one H2 molecule on free-standing graphene with a 21.8° tilt boundary of pentagons and heptagons, at the top of the permeation barrier / r²SCAN+rVV10 / center-of-mass distance from the midplane of the sheet 0.07 Å / lateral center-of-mass offset from the defect center 0.02 Å / acute angle between the molecule's axis and the sheet's normal 6 degrees / charge carried by the molecule according to Bader partitioning -0.02 e / minimum H(molecule)–C(membrane) separation 1.64 Å / H-H bond length in the molecule 0.713 Å